DFT results

orthorhombic iron monoboride in Cmcm, #63 by DFT (r2SCAN) → average linear TEC at T = 100 K 2.4 ×10⁻⁶ K⁻¹, average linear TEC at T = 200 K 5.5 ×10⁻⁶ K⁻¹, average linear TEC at T = 300 K 7.3 ×10⁻⁶ K⁻¹, average linear TEC at T = 400 K 8.2 ×10⁻⁶ K⁻¹, average linear TEC at T = 500 K 8.8 ×10⁻⁶ K⁻¹, average linear TEC at T = 700 K 9.3 ×10⁻⁶ K⁻¹ [measured: FeB (Pnma): linear thermal expansion coefficient = 9.5 10⁻⁶/K (approximate, up to about 100 C)]